Calculations on ordered Be2Zr0.5Ti0.5 (Immm, no. 71) (-1% (001) biaxial strain) with PET-MAD-S 1.6 (machine-learned potential) (remark: without LO-TO splitting) yield a top zone-centre optical mode of 607 cm^-1. With r²SCAN, we obtain for LiC2HO2 (P-1, no. 2) (uniaxial ε_[100] = +3%, ε⊥ = 0) (remark: without LO-TO splitting) a top zone-centre optical mode of 3177 cm^-1. Calculations on As1 Ge1 Ti1 (I4mm, no. 107) with optB88-vdW (remark: without LO-TO splitting) yield a top zone-centre optical mode of 229 cm^-1. With GGA-PBEsol, we obtain for Cd2 Cl7 Tl3 (I4/mmm, no. 139) (remark: without LO-TO splitting) a top zone-centre optical mode of 257 cm^-1.